Computed values

V5MnBeSi in Pmm2, orthorhombic by r2SCAN → density 5.87 g/cm³, energy above competing phases 113 meV/atom, cohesive energy 4.64 eV/atom, states at Fermi level 1.25 per eV per atom
MgZrF6 in R-3, rhombohedral by r2SCAN → density 3.15 g/cm³, energy above competing phases -3 meV/atom, cohesive energy 5.54 eV/atom
Hf3SiO8 in P-43m, cubic by r2SCAN+rVV10 → density 9.26 g/cm³, energy above competing phases 59 meV/atom, cohesive energy 7.60 eV/atom
BaY2AcSbTe3 in P4/mmm, tetragonal by r2SCAN+rVV10 → density 6.24 g/cm³, cohesive energy 4.71 eV/atom, states at Fermi level 0.331 per eV per atom
AgTa3S6 in P321, trigonal by r2SCAN+rVV10 → density 6.85 g/cm³, energy above competing phases 17 meV/atom, cohesive energy 5.75 eV/atom, states at Fermi level 0.43 per eV per atom
K2Ba5Nb8O26 in C2/m, monoclinic by r2SCAN → density 4.93 g/cm³, energy above competing phases 47 meV/atom, cohesive energy 6.37 eV/atom
Sr15LaCr15PaO64 in P-4, tetragonal by r2SCAN → density 4.31 g/cm³, energy above competing phases 49 meV/atom, cohesive energy 5.40 eV/atom
TaIrCuGa in F-43m, cubic by r2SCAN → density 14.43 g/cm³, cohesive energy 5.84 eV/atom